Task: estimate the HSE06 result for a Cᵢ center in AsGa (charge 0, spin 1, about Cs symmetry, nucleus: As with 4 Ga at 2.43 to 2.45 Å, 3.48 Å from the atom with the most spin, mean of 4 alike) (remark: the isotropic part lacks core polarization; in a test radical the isotropic part was over 25% off the all-electron value).
Answer: isotropic part of the ⁷⁵As hyperfine interaction 32.1 MHz and ⁷⁵As anisotropic HFCC (A∥ − A_iso)/2 5.09 MHz